Compound & Space group & Case & Method & Result \\
\hline
Sc₄PdZnAl₂ & R-3m & - & optB88-vdW & density of states N(E) averaged over approximately EF ± 0.4 eV 0.715 states/eV per atom \\
Hf₅ZrO₆ & P-6 & - & SCAN+rVV10 & density of states N(E) averaged over approximately EF ± 0.4 eV 0.041 states/eV per atom; alloy formation enthalpy from the P-62m parent compounds ZrO and HfO -1.797 meV/atom \\
CaYPt₂ & P4/mmm & neutral Y on the Pt site, supercell of 32 atoms & PBEsol & density of states N(E) averaged over approximately EF ± 0.4 eV 0.491 states/eV per atom \\
Ru2Rh3Co5 & P3m1 & Ni substituting for Ru (site 2 of 2), 25% Ni & r2SCAN & density of states N(E) averaged over approximately EF ± 0.4 eV 0.986 states/eV per atom; spin polarisation in the vicinity of the Fermi level -25.57 %; total spin magnetic moment of the cell 23.72 Bohr magnetons; largest single-site spin moment (m_max) 2.144 Bohr magnetons \\